Calculated properties

According to DFT (PBEsol), Mg2Hg6SeSTe6 in Pm, monoclinic has a mixing energy relative to MgHg$_{3}$SeTe$_{3}$ and MgHg$_{3}$STe$_{3}$ in the R3m structure of -0.981 meV/atom.

At the r2SCAN meta-GGA level, lacunar spinel V$_{4}$GeSe$_{8}$ (001) in #216 (thickness t = 5.0 Å) (remark: doubtful) shows a work function of 4.77 eV.

According to rVV10, a sheet of CuB2C8N8 in C2/m (1 layer) has a valence band maximum below the vacuum level of 8.93 eV.

According to HSE06 hybrid DFT, Pd substituting for Cu in AgCu2PS4 in Pmn21 (12.5% Pd) (remark: doubtful) has a computed largest gap near E$_{F}$ of 1.138 eV.

At the r²SCAN+D3(BJ) level, the (010) surface of Ti2Se3 in P21/m (3.5 Å film) shows a computed band-gap energy of 0.00 eV.

At the HSE06 hybrid DFT level, Nb6MoRu in I4/mmm (remark: doubtful: it includes the strain energy of another functional's geometry) shows an E$_{f}$ of -0.21 eV atom⁻¹.

At the DFT-LDA level, W substituting for Ti in TiCoCuAl in F-43m (1 in 8) shows a D(E) averaged from about 0.4 eV below to about 0.4 eV above E$_{F}$ of 0.730 states/eV per atom.

According to r2SCAN meta-GGA, a neutral N self-interstitial in TiW$_{3}$N$_{4}$ in #44 (32 atoms per supercell) has a max. displacement of host atoms of 0.189 Å.

According to r²SCAN+D3(BJ)-ATM, LaAuO (101) in #129 (thickness t = 7.0 Å) has a CBM depth below vacuum of 2.88 eV.

According to r2SCAN meta-GGA, HfZr$_{3}$Au$_{2}$ in #99 has a D(E) averaged from about 0.2 eV below to about 0.2 eV above E$_{F}$ of 0.403 states/eV per atom.

At the BEEF-vdW level, Hf substituting for Zr in Zr$_{4}$RhGe in #97 (1 out of 16) (remark: doubtful: it includes the strain energy of another functional's geometry) shows a ΔE$_{sub}$ of 0.08 eV.

According to r2SCAN meta-GGA, Cu$_{2}$AlTeSe$_{2}$ (100) in #36 (thickness t = 17.7 Å) has a work function of 5.58 eV.

According to DFT (PBEsol), a slab model of the (0001) surface of NiSe (thickness ≈ 8 Å, S substituted for the outermost Se) has an average distance from each atom to its closest neighbor of 2.143 Å, a distance between the outermost atomic planes of 5.386 Å and a distance from a substituted site to the nearest host atom in the film of 2.099 Å.

According to r2SCAN meta-GGA, neutral Xe in an interstitial position in Ca$_{2}$Y$_{3}$S$_{6}$ in #12 (33 atoms per supercell) has a max. displacement of host atoms of 0.243 Å.

According to r²SCAN+D3(BJ), Al substituting for Sn (site 1 of 4) in Sn$_{2}$SSe$_{3}$ in #156 (1 out of 12) has a cell parameter a of 3.782 Å, a unit cell dimension c of 23.87 Å, a doped-site bond distance d$_{avg}$, averaged over the 6 nearest neighbours of 2.530 Å and a change in average atomic volume of -3.145 %.

According to HSE06+D3(BJ), Hg substituting for In in InGaSe2 in Pmma (1 in 8) has a computed largest gap near E$_{F}$ of 0.935 eV and a computed energy separation between the highest filled and lowest empty states of 0.000 eV.

At the HSE06 hybrid DFT level, a (11-20)-oriented surface of rubidium potassium arsenide (RbK5As2) in P3m1 (11.5 Å thick layer) shows a computed E$_{g}$^dir of 0.442 eV.

According to DFT (PBEsol), Ga$_{3}$Al$_{3}$B$_{2}$P$_{8}$ in #160 has an E$_{f}$ of -0.29 eV atom⁻¹.

At the DFT (PBEsol) level, CaIrO$_{3}$ in #182 shows a D(E) averaged from about 0.4 eV below to about 0.4 eV above E$_{F}$ of 0.458 states/eV per atom.

At the r²SCAN+rVV10 level, Mn substituting for Ti in anti-CdI2-type Ti$_{2}$O (1 out of 18) shows a D(E) averaged from about 0.4 eV below to about 0.4 eV above E$_{F}$ of 0.411 states/eV per atom, a DOS spin polarization near E$_{F}$ of 17.20 %, a net μ$_{spin}$ per cell of 3.735 μ_B and a highest spin magnetic moment among all atomic sites of 3.691 μ_B.

According to SevenNet-0 (machine-learned potential), BaPdSn in #198 has a bulk modulus B$_{0}$ of 39 GPa.

At the PET-OMAD-S (machine-learned potential) level, V$_{3}$Ru$_{3}$Ga$_{2}$ (11-20) in #160 (thickness t = 8.4 Å) shows a surface energy σ of 2.32 J/m².

At the PBEsol+D3 level, neutral F in an interstitial position in GaB$_{4}$P$_{5}$ in #44 (30-atom cell, chemical potentials of the pure elements) (remark: doubtful: it includes the strain energy of another functional's geometry) shows an energy of formation of 0.43 eV.

According to DFT (PBEsol), a neutral O monovacancy (site 1 of 2) in CsRbLa$_{2}$O$_{4}$ in #187 (32 atoms per supercell) (remark: doubtful) has a net μ$_{spin}$ per cell of 0.267 μ_B and a highest spin magnetic moment among all atomic sites of 0.017 μ_B.